First-principles data

Compound & Case & Functional & Remark & Result \\
\hline
deprotonation of [WO(OH)₃(H₂O)₂] to [WO(OH)₄(H₂O)]⁻ and H⁺ in aqueous solution & - & LC-ωPBE-D3(BJ)/SMD//B3LYP-D4 with no outer waters and a literature proton hydration energy & the same calculation in ωB97M-V/SMD missed its lab check; the method's mean absolute error on like measurements is 4.1 log units & ionisation constant pKa at 25 °C 4.6 \\
reaction [VO(O$_{2}$)(OH)(H$_{2}$O)$_{3}$] ⇌ [VO(O$_{2}$)(OH)$_{2}$]⁻ + 2 H$_{2}$O + H⁺ in aqueous solution & ligand, in any protonation state: peroxide & ωB97M-V/C-PCM//B3LYP-D4 with no outer waters and a literature proton hydration energy & the same calculation in ωB97M-V/SMD missed its lab check & ionisation constant pKa at 25 °C -6.8 \\
ionization of aqueous C$_{6}$H$_{9}$N$_{3}$O$_{2}$ to C$_{6}$H$_{8}$N$_{3}$O$_{2}$⁻ and H⁺ & ligand, in any protonation state: L-histidinate & r²SCAN-D4/SMD//B3LYP-D4 with 12 explicit outer waters & the method's mean absolute error on like measurements is 2.0 log units & ionisation constant pKa at 25 °C 8.4 \\
proton dissociation step [Mn(C$_{3}$H$_{4}$N$_{2}$)(H$_{2}$O)$_{5}$]^2+ <=> [Mn(C$_{3}$H$_{4}$N$_{2}$)(OH)(H$_{2}$O)$_{4}$]^+ + H^+ in water & ligand, in any protonation state: pyrazole & r²SCAN-D4/SMD//B3LYP-D4 with 12 explicit outer waters & the same calculation in ωB97M-V/SMD missed its lab check; the method's mean absolute error on like measurements is 2.6 log units & ionisation constant pKa at 25 °C 7.0 \\
dissociation step [Cd(NO$_{3}$)(H$_{2}$O)$_{5}$]⁺ = [Cd(NO$_{3}$)(OH)(H$_{2}$O)$_{4}$] + H⁺ (aqueous) & ligand, in any protonation state: nitrate & LC-ωPBE-D3(BJ)/SMD//B3LYP-D4 with no outer waters and a literature proton hydration energy & the same calculation in ωB97M-V/SMD missed its lab check; the method's mean absolute error on like measurements is 4.1 log units & ionisation constant pKa at 25 °C 14.8 \\
proton dissociation step [In(C$_{5}$H$_{7}$O$_{2}$)(H$_{2}$O)$_{4}$]^2+ <=> [In(C$_{5}$H$_{7}$O$_{2}$)(OH)(H$_{2}$O)$_{3}$]^+ + H^+ in water & ligand, in any protonation state: acetylacetonate & DLPNO-CCSD(T)/CBS//B3LYP-D4 plus ωB97M-V/SMD solvation with no outer waters and a literature proton hydration energy & the same calculation in ωB97M-V/SMD missed its lab check; the method's mean absolute error on like measurements is 4.4 log units; a structure keeps a stray imaginary mode & ionisation constant pKa at 25 °C 1.3 \\
aqueous-phase deprotonation step [NbO(C$_{3}$H$_{2}$O$_{4}$)(OH)(H$_{2}$O)$_{2}$] → [NbO(C$_{3}$H$_{2}$O$_{4}$)(OH)$_{2}$(H$_{2}$O)]⁻ + H⁺ & ligand, in any protonation state: malonate & r²SCAN-D4/SMD//B3LYP-D4 with no outer waters and a literature proton hydration energy & the same calculation in ωB97M-V/SMD missed its lab check; the method's mean absolute error on like measurements is 4.0 log units & ionisation constant pKa at 25 °C -1.6 \\
the aqueous equilibrium [Co(C5H7O2)(H2O)4]⁺ ⇌ [Co(C5H7O2)(OH)(H2O)2] + H2O + H⁺ & ligand, in any protonation state: acetylacetonate & ωB97M-V/SMD//B3LYP-D4 with no outer waters and a literature proton hydration energy & this method missed its lab check; the method's mean absolute error on like measurements is 4.1 log units & ionisation constant pKa at 25 °C 10.0; ΔG° of reaction at 25 °C 57.1 kJ mol⁻¹ \\
formation of [NbOF$_{3}$(OH)$_{2}$]²⁻(aq) and H⁺(aq) from [NbOF$_{3}$(OH)(H$_{2}$O)]⁻(aq) & - & PBE0-D3(BJ)/SMD//B3LYP-D4 with no outer waters and a literature proton hydration energy & the same calculation in ωB97M-V/SMD missed its lab check; the method's mean absolute error on like measurements is 4.1 log units & ionisation constant pKa at 25 °C 13.4 \\
protolytic equilibrium [GeF$_{3}$(OH)(H$_{2}$O)$_{2}$] ⇌ H⁺ + [GeF$_{3}$(OH)$_{2}$]⁻ + H$_{2}$O in aqueous medium & - & DLPNO-CCSD(T)/CBS//B3LYP-D4 plus ωB97M-V/SMD solvation with no outer waters and a literature proton hydration energy & the same calculation in ωB97M-V/SMD missed its lab check; the method's mean absolute error on like measurements is 4.4 log units & ionisation constant pKa at 25 °C -5.2 \\
the aqueous equilibrium [Al(C2O4)(H2O)4]⁺ ⇌ [Al(C2O4)(OH)(H2O)3] + H⁺ & ligand, in any protonation state: oxalate & ωB97M-V/SMD//B3LYP-D4 with no outer waters and a literature proton hydration energy & this method missed its lab check; the method's mean absolute error on like measurements is 4.1 log units & ionisation constant pKa at 25 °C -1.0; ΔG° of reaction at 25 °C -6.0 kJ mol⁻¹ \\
the aqueous equilibrium [Cu(NH2OH)(H2O)3]⁺ ⇌ [Cu(NH2OH)(OH)] + 2 H2O + H⁺ & ligand, in any protonation state: hydroxylamine & r²SCAN-D4/SMD//B3LYP-D4 with 12 explicit outer waters & the same calculation in ωB97M-V/SMD missed its lab check; the method's mean absolute error on like measurements is 2.6 log units & ionisation constant pKa at 25 °C 5.4 \\
the aqueous equilibrium H3PO2 ⇌ H2PO2⁻ + H⁺ & ligand, in any protonation state: hypophosphite & LC-ωPBE-D3(BJ)/SMD//B3LYP-D4 with no outer waters and a literature proton hydration energy & the same calculation in ωB97M-V/SMD missed its lab check; the method's mean absolute error on like measurements is 3.8 log units & ionisation constant pKa at 25 °C 4.2 \\
dissociation step [Ga(C$_{2}$H$_{6}$O$_{7}$P$_{2}$)(H$_{2}$O)$_{4}$]⁺ = [Ga(C$_{2}$H$_{6}$O$_{7}$P$_{2}$)(OH)(H$_{2}$O)$_{3}$] + H⁺ (aqueous) & ligand, in any protonation state: 1-hydroxyethane-1,1-diphosphonate & PBE0-D3(BJ)/SMD//B3LYP-D4 with no outer waters and a literature proton hydration energy & the same calculation in ωB97M-V/SMD missed its lab check; the method's mean absolute error on like measurements is 4.1 log units & ionisation constant pKa at 25 °C 3.2 \\
reaction [Ga(C$_{3}$H$_{4}$N$_{2}$)(H$_{2}$O)$_{5}$]³⁺ ⇌ [Ga(C$_{3}$H$_{4}$N$_{2}$)(OH)(H$_{2}$O)$_{4}$]²⁺ + H⁺ in aqueous solution & ligand, in any protonation state: imidazole & ωB97M-V/SMD//B3LYP-D4 with 12 explicit outer waters plus a DLPNO-CCSD(T) correction found without them & the same calculation in ωB97M-V/SMD missed its lab check; the method's mean absolute error on like measurements is 1.9 log units & ionisation constant pKa at 25 °C 1.7 \\
aqueous-phase deprotonation step [Ga(C$_{6}$H$_{5}$O$_{7}$)(H$_{2}$O)$_{3}$] → [Ga(C$_{6}$H$_{5}$O$_{7}$)(OH)(H$_{2}$O)$_{2}$]⁻ + H⁺ & ligand, in any protonation state: citrate & ωB97M-V/SMD//B3LYP-D4 with no outer waters and a literature proton hydration energy & this method missed its lab check; the method's mean absolute error on like measurements is 4.1 log units & ionisation constant pKa at 25 °C 1.7; ΔG° of reaction at 25 °C 9.8 kJ mol⁻¹ \\
aqueous-phase deprotonation step [Co(C$_{2}$O$_{4}$)(H$_{2}$O)$_{4}$] → [Co(C$_{2}$O$_{4}$)(OH)(H$_{2}$O)$_{3}$]⁻ + H⁺ & ligand, in any protonation state: oxalate & ωB97M-V/SMD//B3LYP-D4 with 12 explicit outer waters & this method missed its lab check; the method's mean absolute error on like measurements is 1.6 log units & ionisation constant pKa at 25 °C 11.5; ΔG° of reaction at 25 °C 65.8 kJ mol⁻¹ \\
SiF(OH)$_{3}$(aq) + H$_{2}$O = SiF(OH)$_{4}$⁻ + H⁺ & - & LC-ωPBE-D3(BJ)/SMD//B3LYP-D4 with no outer waters and a literature proton hydration energy & the same calculation in ωB97M-V/SMD missed its lab check; the method's mean absolute error on like measurements is 4.1 log units & ionisation constant pKa at 25 °C 11.9 \\
reaction [Ti(OH)(H$_{2}$O)$_{5}$]³⁺ ⇌ [TiO(H$_{2}$O)$_{5}$]²⁺ + H⁺ in aqueous solution & - & PBE0-D3(BJ)/SMD//B3LYP-D4 with 12 explicit outer waters & the same calculation in ωB97M-V/SMD missed its lab check; the method's mean absolute error on like measurements is 2.2 log units & ionisation constant pKa at 25 °C -3.0 \\
aqueous-phase deprotonation step [SnF$_{2}$(OH)$_{2}$(H$_{2}$O)$_{2}$] → [SnF$_{2}$(OH)$_{3}$(H$_{2}$O)]⁻ + H⁺ & - & ωB97M-V/C-PCM//B3LYP-D4 with no outer waters and a literature proton hydration energy & the same calculation in ωB97M-V/SMD missed its lab check & ionisation constant pKa at 25 °C 0.7 \\
aqueous-phase deprotonation step [PO(OH)$_{3}$] → [PO$_{2}$(OH)$_{2}$]⁻ + H⁺ & - & ωB97M-V/C-PCM//B3LYP-D4 with no outer waters and a literature proton hydration energy & the same calculation in ωB97M-V/SMD missed its lab check & ionisation constant pKa at 25 °C 1.3 \\
the aqueous equilibrium [BiCl(H2O)7]²⁺ ⇌ [BiCl(OH)(H2O)4]⁺ + 2 H2O + H⁺ & - & ωB97M-V/SMD//B3LYP-D4 with 12 explicit outer waters plus a DLPNO-CCSD(T) correction found without them & the same calculation in ωB97M-V/SMD missed its lab check; the method's mean absolute error on like measurements is 1.9 log units & ionisation constant pKa at 25 °C 0.7 \\
the aqueous equilibrium [LaF4(H2O)3]⁻ ⇌ [LaF4(OH)(H2O)]²⁻ + H2O + H⁺ & - & PBE0-D3(BJ)/SMD//B3LYP-D4 with 12 explicit outer waters & the same calculation in ωB97M-V/SMD missed its lab check; the method's mean absolute error on like measurements is 2.2 log units & ionisation constant pKa at 25 °C 14.6 \\
proton dissociation step [Pd(H$_{2}$O)$_{4}$]^2+ <=> [Pd(OH)(H$_{2}$O)$_{3}$]^+ + H^+ in water & - & ωB97M-V/SMD//B3LYP-D4 with no outer waters and a literature proton hydration energy & this method missed its lab check; the method's mean absolute error on like measurements is 4.1 log units & ionisation constant pKa at 25 °C -2.4; ΔG° of reaction at 25 °C -13.9 kJ mol⁻¹ \\